First-principles data

Within LDA, the (110) facet of rock salt SnAs (space group Fm-3m) (12.1 Å slab) is found to have a workfunction of 4.63 eV.
The (001) facet of monoclinic MgGaAs (space group C2) (15.0 Å slab) was studied in r²SCAN+D3(BJ)-ATM+SOC, where its workfunction equals 3.27 eV.
Within r2SCAN, the (100) facet of tetragonal Y$_2$AuSi$_2$ (space group P4/mbm) (6.8 Å slab) is found to have a workfunction of 3.11 eV.
The (010) facet of monoclinic LuWO$_4$ (space group P2/c) (11.0 Å slab) was studied in r2SCAN, where its workfunction equals 3.55 eV.
The (110) facet of cubic TiTaW$_2$ (space group F-43m) (6.7 Å slab) was studied in HSE06, where its workfunction equals 4.84 eV.
The (110) facet of tetragonal WMoGe$_2$Si$_2$ (space group P4/mmm) (4.6 Å slab) was studied in r2SCAN, where its workfunction equals 4.44 eV.
Within r2SCAN, the (110) facet of orthorhombic Zr$_2$Ru$_3$PdSi$_3$ (space group Amm2) (7.1 Å slab) is found to have a workfunction of 4.10 eV.
Within SOGGA, the (100) facet of orthorhombic Fe$_5$B$_2$ (space group Cmmm) (7.2 Å slab) is found to have a workfunction of 4.30 eV.
The (110) facet of monoclinic Rh$_2$CoSe$_6$ (space group C2/m) (7.2 Å slab) was studied in HSE06, where its workfunction equals 5.47 eV.
The (110) surface of SrY4In5 (space group P4/mmm) (10.6 Å film) was studied in HSE12s, where its workfunction equals 3.49 eV.
A (100) film of Sc$_3$SiSe (film thickness ~15 Å, plane indexed on the ordered lattice) was studied in HISS (remark: doubtful: this k-mesh is coarse for a metal), where its workfunction equals 2.94 eV.
Within HISS, the (0001) facet of rhombohedral Ni$_3$Ge$_2$ (space group R-3m) (12.2 Å slab) is found to have a workfunction of 4.80 eV.
Within rev-vdW-DF2, the (11-20) surface of HgSnBi2 (space group R-3m) (6.6 Å film) is found to have a workfunction of 4.06 eV.
The (010) facet of orthorhombic Pd$_4$BiAs$_3$ (space group Imm2) (12.0 Å slab) was studied in HSE06, where its workfunction equals 5.14 eV.
Within PBEsol, the (010) facet of orthorhombic YPdGa$_2$ (space group Cmcm) (5.0 Å slab) is found to have a workfunction of 3.47 eV.
Within PBEsol, the (010) surface of Ni3AgSn2Bi (space group Cm) (4.2 Å film) is found to have a workfunction of 4.47 eV.
The (101) facet of tetragonal LuPb$_2$ (space group I4/mmm) (14.5 Å slab) was studied in r²SCAN+rVV10+SOC, where its workfunction equals 3.97 eV.
Within r2SCAN, the (010) facet of orthorhombic Y$_2$PdGe (space group Amm2) (11.6 Å slab) is found to have a workfunction of 3.33 eV.
Within mBEEF, $\mathrm{V_{Ta}}$ (q = 0) (13-fold site) in a sheet of Ta$_2$Se (supercell of 54 atoms) (remark: doubtful) is found to have a workfunction of 4.14 eV.
Within PBEsol, the (001) facet of tetragonal BaPd$_4$Ge$_4$ (space group I4/m) (7.2 Å slab) is found to have a workfunction of 4.25 eV.
The (010) surface of ZrTi4Ir (space group C2/m) (9.0 Å film) was studied in r2SCAN, where its workfunction equals 4.16 eV.
The (100) facet of tetragonal ScNi$_2$Al$_2$ (space group P4/nmm) (7.6 Å slab) was studied in HSE06, where its workfunction equals 4.14 eV.
Within PBEsol, the (11-20) facet of rhombohedral IrCo$_3$Ni (space group R3m) (5.1 Å slab) is found to have a workfunction of 4.77 eV.
Within HSE06, the (100) facet of tetragonal La$_2$Pd$_2$In (space group P4/mbm) (3.9 Å slab) is found to have a workfunction of 2.57 eV.